Formula & Space group & Case & Method & Remark & Result \\
\hline
rhombohedral CaY$_{3}$In$_{8}$ & #160 & - & PET-OMAD-S (machine-learned potential) & without LO-TO splitting & highest optical phonon frequency at Γ 215 cm⁻¹ \\
orthorhombic KTlAu$_{2}$I$_{4}$ & #23 & (010) in-plane biaxial strain of -3.6% & PET-MAD-S 1.6 (machine-learned potential) & - & total energy per atom referenced to zero strain 5.497 meV per atom; mean in-plane normal stress in the tension-positive convention -0.660 GPa \\